With rev-vdW-DF2, we obtain for atomic Cl coadsorbed with a pre-existing N adlayer (11.8 atoms nm⁻²) on Si-terminated Mo3Si(110) (slab cell with a surface area of 1.35 nm²) (remark: the surface itself rearranges; the layer rearranges into a higher form than its reference, and a lower one may exist; the layer has a lower arrangement that the search missed; may include a further rebuilding of the surface) a shortest adsorbate-to-substrate Cl–Si bond distance of 2.04 Å.
With rev-vdW-DF2, we obtain for atomic Cl on Si-terminated tetragonal WSi2(112) with 4.8 CH3 per nm² preadsorbed (slab cell with a surface area of 1.24 nm²) a shortest adsorbate-to-substrate Cl–Si bond distance of 2.21 Å.